- In4Ga2AlP7 (indium gallium aluminum phosphide) (space group R3m): SCAN+rVV10 directional harmonic mean hole mass ⟨1/m_h*⟩⁻¹ 0.215 m_0
- RbAlSe2O8 (space group P-3m1), at 16 GPa: r2SCAN (remark: doubtful) directional harmonic mean hole mass ⟨1/m_h*⟩⁻¹ 2.204 m_0
- Na2LiAg3C6 (sodium lithium silver carbide) (space group R32): PBEsol directional harmonic mean hole mass ⟨1/m_h*⟩⁻¹ 1.589 m_0
- TiSHCl (space group R3m), (0001) biaxial strain, ε = +0.8%: LDA directional harmonic mean hole mass ⟨1/m_h*⟩⁻¹ 1.355 m_0, energy relative to the unstrained structure 1.312 meV/atom, mean in-plane stress σ_∥ (positive = tensile) 2.015 GPa
- NaAuO2 (space group Cmcm), +2% uniaxial strain along [010]: AM05 (remark: doubtful) directional harmonic mean hole mass ⟨1/m_h*⟩⁻¹ 2.124 m_0
- Cs2H2SSe (space group P-1): r2SCAN (remark: doubtful) directional harmonic mean hole mass ⟨1/m_h*⟩⁻¹ 1.193 m_0
- Ta2O5 (tantalum oxide) (space group C2/m), (010) biaxial strain, ε = -0.75%: PBEsol directional harmonic mean hole mass ⟨1/m_h*⟩⁻¹ 1.249 m_0, energy relative to the unstrained structure 1.062 meV/atom, mean in-plane stress σ_∥ (positive = tensile) -1.076 GPa
- ScCN2F (space group Cmcm): MS1 directional harmonic mean hole mass ⟨1/m_h*⟩⁻¹ 0.787 m_0
- PbMg4S3Se2 (space group Imm2): r2SCAN (remark: doubtful) directional harmonic mean hole mass ⟨1/m_h*⟩⁻¹ 2.186 m_0
- Tl2NbO3F (space group I4mm), uniaxially strained by -1.5% along [100]: r2SCAN (remark: doubtful) directional harmonic mean hole mass ⟨1/m_h*⟩⁻¹ 1.672 m_0
- CO2 (space group P4_2/mnm), pressure: 0.5 GPa: HSE06+D3 (remark: doubtful) directional harmonic mean hole mass ⟨1/m_h*⟩⁻¹ 3.079 m_0
- triclinic rubrene (C42H28): rVV10 (remark: doubtful: the cell isn't fully relaxed) directional harmonic mean hole mass ⟨1/m_h*⟩⁻¹ 2.311 m_0